DFT results

(1 0 0) triclinic Pd4Cu5Al surface (space group P-1, triclinic)
functional: r2SCAN
adsorption energy of CO by r2SCAN: -1.40 eV

(0 0 1) tetragonal MgPt5As surface (space group P4/mmm, tetragonal)
functional: r2SCAN
adsorption energy of CO by r2SCAN: -1.61 eV

(1 0 0) cubic ordered Hf0.75Zr0.25C surface (space group Pm-3m, cubic)
functional: r2SCAN
adsorption energy of CO by r2SCAN: -1.482 eV

(11-20) rhombohedral KUBr6 surface (space group R-3, rhombohedral), slab: large
functional: r2SCAN
adsorption energy of CO by r2SCAN: -0.20 eV